| Formula | Method | Shortest interfacial Al–Ti bond, adsorbate Al to surface Ti [angstrom] | Shortest Al_ads–Al_surf distance [angstrom] | Shortest interfacial N–Al bond, adsorbate N to surface Al [angstrom] | Al–N bond distance in the adsorbate [angstrom] | C–N bond distance in the adsorbate [angstrom] | Al–F bond distance in the adsorbate [angstrom] |
|---|---|---|---|---|---|---|---|
| surface-bound Al(N(CH3)2)F on the (110) facet of Al3Ti terminated by aluminum atoms | rev-vdW-DF2 | 2.65 | 2.79 | 2.02 | 1.97 | 1.48 | 1.69 |